Calculated properties

* CoInTaSe₃ (space group No. 11): r²SCAN principal component of the electric field gradient at the cobalt site 5.04 ×10²¹ V/m², asymmetry parameter of the electric field gradient at Co 0.86, Co NQCC (absolute value) 51.2 MHz, Co NQR frequency ν_NQR (highest line) 10.1 MHz, principal component of the electric field gradient at the indium site -4.06 ×10²¹ V/m², asymmetry parameter of the electric field gradient at In 0.97
* IrTe₆I₃ (space group No. 167): r2SCAN+rVV10 shifted to the HSE06 gap refractive index for 589 nm light polarised normal to the c axis 3.89, n (E ∥ c, λ = 589 nm) 4.37